Calculated properties

compound & space group & method & minimum optical phonon frequency ω_min at the Γ point (imaginary modes negative) [1/cm] \\
\hline
InVZr2 & P4/mmm & GGA-PBEsol & 130.7 \\